Calculations on the Ti-Mo-Co compound Ti6MoCo in I4/mmm, No. 139 with r2SCAN yield an absolute value of the nuclear quadrupole coupling constant of cobalt of 4.15 MHz and a highest Co NQR frequency of 0.888 MHz.